First-principles data

Calculations on the reaction HfCp(NMe2)3 → C11H22HfN3* + H* (by C-H scission; HfCp(NMe2)3 = (cyclopentadienyl)tris(dimethylamido)hafnium) at a full inhibitor layer of 2,2,6,6-tetramethyl-3,5-heptanedione (enol) (bound by Hthd → C11H19O2* + ½ H2; 1.3 per nm²) on clean W(110) (A = 1.48 nm², P = 10 Pa) with transition-state theory on rev-vdW-DF2//r2SCAN+rVV10 (remark: not checked against measurements; with estimated vibrations) yield a Arrhenius activation energy of the reaction from the adsorbed state (250 °C) of 0.88 eV, a log10 of the rate constant of the reaction from the adsorbed state in s⁻¹ (250 °C) of -0.2 and a log10 of the reaction probability per collision (250 °C) of -14.7.
Calculations on the reaction Si-O + HCl → Si-Cl + H-O of one molecule with one Si-O bond in SiO2 glass (at one 1.63 Å bond picked for a low product, with the attacked Si bonded to 4 O, and the leaving O to 2 Si at an angle of 143° to the bond, in the product) with r2SCAN+rVV10 (remark: a learned potential made the glass) yield a distance from the attacked Si to the leaving O of 2.90 Å, a distance from the attacked Si to the molecule's Cl of 2.03 Å, a distance from the molecule's Cl to the transferred H of 2.93 Å and a distance from the leaving O to the transferred H of 0.97 Å.
Calculations on the reaction CH3CH(CH2)OH* → CH3C(CH2)OH* + H* on Co(0001) with rev-vdW-DF2 yield a C-H distance in the transition state (breaking bond) of 1.41 Å, a magnitude of the transition state's imaginary frequency (rigid slab) of 652 cm-1, a net Bader charge on the adsorbate in the transition state of -0.39 e and a zero-point correction to the forward barrier of -0.16 eV.
With PBE0-D3(BJ)/SMD//B3LYP-D4, we obtain for the aqueous cleavage of the In-O bond of In(OH)2(H2O)-OZn(OH)(H2O)2 (a cluster model of an oxide of In, Ga, Zn or Sn, such as IGZO or ITO) by H2O2 (keeping its O-O bond) (microsolvated by 3 extra waters, 1 mol/L etchant, metal binds the entering ligand first) (remark: this method missed its lab check; includes the metal's uptake of water; the metal may hold too few waters; forms with a further bridge, which can be much lower, were left out) a Gibbs energy of the third intermediate relative to the separated reactants (with the bond whole and a new group other than water on the metal, 25 °C) of 16.5 kJ/mol, a Gibbs energy of the fourth transition state relative to the separated reactants (In-O breaks, 25 °C) of 29.5 kJ/mol and a Gibbs energy of the product complex relative to the separated reactants (25 °C) of 10.4 kJ/mol.
Calculations on an N dangling bond (backed by two Si and one Al) near the interface of Si3N4 on the polar faces of Al0.25Ga0.75N (1.2 Å into the amorphous Si3N4 from interface 1, the metal face, (0001), of Al0.25Ga0.75N against Si3N4, total charge 0, reaction: N• + H2 → N-H + H) with RPBE (remark: one path at one site in one model; the released atom ends up bonded, not free; an end point may not be fully relaxed; the start is hardly a minimum; not checked against measurements) yield a forward barrier of 0.02 eV and a reaction energy (final less initial state) of -0.47 eV.
With GGA-PBEsol, we obtain for the asymmetric 43.2° grain boundary (5 -8 4)/(-10 -2 1) (Σ35) in fcc Ir (remark: not checked against measurements) a grain boundary energy of 2.27 J/m².
With RPBE//rev-vdW-DF2, we obtain for Al(N(CH3)2)Cl2 adsorbed on Al-terminated θ-CuAl2(001) (remark: the same calculation in rev-vdW-DF2 missed its lab check on binding energies) a harmonic free energy of adsorption at 10 Pa (200 °C) of 0.25 eV, a harmonic free energy of adsorption at 10 Pa (300 °C) of 0.53 eV and a harmonic free energy of adsorption at 10 Pa (400 °C) of 0.81 eV.
Calculations on the etch step (*Ge)2(*GeH)GeF + HCl(g) → (*Ge)2GeClF + *GeH2 (HCl breaking the Ge-Ge dimer bond) on germanium (100) surface in the 2×1 reconstruction with one hydrogen atom at each end of every dimer (simulation box with 1.28 nm² in-plane area) with r2SCAN+rVV10 (remark: its k-points omit Γ, so the gap may be too wide) yield a highest occupied level of the slab (before the step, relative to vacuum) of -5.22 eV and a lowest unoccupied level of the slab (before the step, relative to vacuum) of -3.83 eV.
With scalar-relativistic MP2, we obtain for a neutral C atom interacting with a neutral Pt atom in vacuum (pair energy minus the sum of the isolated-atom energies, lowest state found) (remark: not checked against measurements) an interaction energy (0.5 Å apart) of 722.0 eV, an interaction energy (0.6 Å apart) of 403.0 eV and an interaction energy (0.7 Å apart) of 225.7 eV.
Calculations on SiF-covered Rh(111) (slab area 1.01 × 10⁻¹⁴ cm² per cell) with rev-vdW-DF2 (remark: the surface itself rearranges) yield a mean formation energy per adsorbate (11.9 per nm², against HF(g), SiH4(g) and H2(g)) of -2.62 eV.
Calculations on Ruddlesden-Popper Sr3Ti2O7 ((001) film clamped to the lattice of LaNiO3, space group Ccce, the ideal Ruddlesden-Popper cell's axes a ≤ b) with GGA-PBEsol (remark: the same calculation in PBEsol on the r2SCAN+rVV10 structure missed its lab check) yield an optical permittivity along a of 5.60, an optical permittivity along b of 5.60 and an optical permittivity along c of 5.21.
Calculations on a substitutional tin impurity at the zinc site in wurtzite ZnO in #186 (q = +2, defect density 1×10²⁰ cm⁻³, without phonon-carrier scattering, orientational average) with PBEsol (partly with r2SCAN force constants) + T-matrix and Boltzmann transport (remark: the same calculation in r2SCAN missed its lab check on dopants that give free carriers; the change in the bonds probably reaches beyond the atoms calculated) yield a lattice thermal conductivity at 300 K (with only the defect's mass change) of 39.1 W/(m K).
Calculations on a substitutional tin impurity at the magnesium site in rutile MgF2 with G0W0 from r2SCAN + r2SCAN relaxation energies (remark: the host's gap may be too narrow; not converged with the cell's size; not checked against measurements) yield a transition level above valence band (0/-1) of 11.13 eV.
Calculations on an isolated slab with 8 metal-atom layers built from bulk P21/c Hf0.5Zr0.5O2 in the (001) orientation (alternating Hf/Zr layers, 2 substitution(s) of 2 F for one O per 27 Å² cell on each side) with r2SCAN+rVV10 (remark: not checked against measurements; the k-mesh can miss a band edge) yield an electron affinity (from the bulk band edge, face with the higher vacuum level) of 5.15 eV and an electron affinity (from the bulk band edge, face with the lower vacuum level) of 5.06 eV.
Calculations on splitting of chemisorbed Al(C2H5)F into adsorbed Al(C2H5) and a fluorine adatom on Al-terminated Al3Ti(110) with rev-vdW-DF2 (remark: this method missed its lab check) yield an activation barrier from the adsorbed reactant of 0.51 eV.
With LAK on r2SCAN geometries, we obtain for an In atom (bonded to 5 O at 2.01 to 2.30 Å) in low-density amorphous InGaZnO4 (5.24 g/cm³) (sample 6, generated by quenching, no defect introduced) (remark: such values missed their lab check, which had only other elements; a learned potential made the glass) a quadrupole coupling C_Q of ¹¹⁵In of -319 MHz.
With ωB97M-V//r2SCAN+rVV10, we obtain for the etch reaction LaCl3(s) + HI(g) → LaCl2I(g) + HCl(g) of bulk crystalline LaCl3 in P63/m (remark: only r2SCAN+rVV10 has a lab check's verdict) an overall reaction energy per atom removed of 3.82 eV.
Calculations on the ruthenium interstitial in monoclinic HfO2 (charge +3, spin 1/2, about Ci symmetry, nucleus: Hf with 7 O at 2.03 to 2.22 Å, 3.0 Å from the atom with the most spin, mean of 2 alike) with PBEsol on HSE06 geometries (remark: hardly checked against measurements for such a metal; the isotropic part lacks core polarization) yield an isotropic ¹⁷⁷Hf hyperfine coupling a of 10.4 MHz and an axial ¹⁷⁷Hf hyperfine coupling b (A∥ = a + 2b) of 0.59 MHz.
With RPBE//r2SCAN+rVV10, we obtain for the reaction O(surface) + 2 HF(g) → 2 F(surface) + H2O(g) on clean rutile TiO2(110) surface after O → 2 F exchange at 5.2 O sites per nm² (periodic surface cell, 1.15 nm² in area) (remark: not checked against measurements; sensitive to the slab's thickness) a mean reaction energy (from zero up to this coverage) of -1.03 eV and a mean reaction energy (from 3.5 per nm² up to this coverage) of -0.73 eV.
Calculations on a vacancy of Mo beside an adatom of H in free-standing monolayer 2H-MoTe2 with r2SCAN+rVV10 + SOC (remark: the same atoms are lower as another defect; its spin or shape changed in this method; such values missed their lab check) yield a transition level above valence band (+1/0) of -0.07 eV, a transition level below conduction band (+1/0) of 1.10 eV and a transition level relative to the vacuum level (+1/0) of -5.01 eV.
With r2SCAN+rVV10//rev-vdW-DF2, we obtain for chain-C6 adsorbed on Si-terminated C54-TiSi2(111) (chain-C6: a chain of bare carbon atoms) (remark: the same calculation in rev-vdW-DF2 missed its lab check; the surface itself rearranges) a formation energy (against CH4(g) and H2(g)) of 11.24 eV.
Calculations on layered hexagonal Ga0.75Sc0.25N doped with 4.17 cat% Y, held flat (unstressed, disorder represented by a single Ga34Sc12Y2N48 quasirandom cell) with r2SCAN+rVV10 yield a mean Bader charge of Ga of 1.67 e, a mean Bader charge of Sc of 1.90 e, a mean Bader charge of Y of 1.99 e and a mean Bader charge of N of -1.74 e.
Calculations on aqueous-phase hydrolytic Si–Cl bond scission facilitated by HF in the Si(SiH3)3–Cl cluster representing a halogen-etched Si surface (3 additional explicit water molecules, 1 M etchant, direct pathway without an adduct, not the lowest path found) with LC-ωPBE-D3(BJ)/SMD//B3LYP-D4 (remark: this method missed its lab check) yield a Gibbs energy barrier at 25 °C (largest rise from the reactants or any minimum reached first) of 43.5 kJ/mol.
As measured, CoSi (P213) has a work function of 4.87 eV (polycrystal). Calculations on the (100) surface of CoSi in P213 (outer planes as cut: Si/Co/Co/Si at depths of 0.0/0.1/1.3/1.4 Å) with RPBE//rev-vdW-DF2 (remark: not checked against measurements) yield a work function of 4.54 eV.